Calculated properties

hybrid DFT (HSE06) gives the Hf-Ti pair (Hf_Al–Ti_Al) in Al1 N1 (charge 0, spin 1, about C1 symmetry, nucleus: Ti with 4 N at 1.99 to 2.11 Å, part of the defect and with the most spin) (remark: not checked against measurements) a ⁴⁷Ti QCC of -37.2 MHz and a η_EFG of 0.59.